HSE06 predicts that Ba1 Ca1 O1 S1 (P6_3mc) has an average volume per atom of 26 Å³ per atom.
r2SCAN+D3(BJ)-ATM predicts that Sr4B2O6BrCl (P3m1) has a lowest ω_opt(Γ) (< 0 if imaginary) of 67.00 cm⁻¹, a mean high-frequency relative permittivity of 2.902, a long-wavelength index of refraction (isotropic average) of 1.704 and a n_e − n_o of -0.033.
r²SCAN predicts that PdNiF6 (R-3) has a lowest ω_opt(Γ) (< 0 if imaginary) of 161.3 cm⁻¹.
r²SCAN predicts that La2 Na1 Rb1 Te4 (P2/m) (remark: without LO-TO splitting) has a highest optical phonon frequency at Γ of 151 cm⁻¹.
HSE06 predicts that Cd1 H6 Pt1 (R-3) has a computed smallest direct gap of 3.519 eV, a modulus of rigidity (Hill average) of 15.11 GPa, a Hill Young's modulus E_H of 38.31 GPa, an elastic stiffness constant C11 of 51.62 GPa, an elastic stiffness constant C12 of 8.39 GPa and an elastic stiffness constant C13 of 13.70 GPa.
rVV10 predicts that Ge3 S2 Se6 Zr1 (Pm) (remark: without LO-TO splitting) has a highest optical phonon frequency at Γ of 301 cm⁻¹.
PBEsol+DMFT gives Ti1 Zn2 (P-62m) a maximum PM-phase persistent d-shell moment of 0.305 μ_B, a largest equal-time local magnetic moment of any d shell of 1.767 μ_B and a quasiparticle mass enhancement of 1.270.
MEAM (force field) predicts that L10 VPt (under biaxial strain of +4.5% in the (100) plane, other dimensions fixed) has a lowest ω_opt(Γ) (< 0 if imaginary) of 79.54 cm⁻¹.
PBEsol gives BaYCu2Ge2 (P-3m1) (remark: without LO-TO splitting) a highest optical phonon frequency at Γ of 208 cm⁻¹.
HSE06 predicts that Ni2 Sn1 Ta2 (Cmmm) (at the lattice parameters of Zr2Ni2Sn) has a computed electronic band gap of 0.0 eV.
PBEsol gives Ba2SrZnS4 (P2/m) a ΔE_f of -1.6 eV atom⁻¹.
r²SCAN gives ordered Sr0.8Ba0.2S (I4/mmm) a ΔE_f of -2.5 eV atom⁻¹.